Cu3In in No. 225 by r²SCAN -> enthalpy of formation 0.02 eV per atom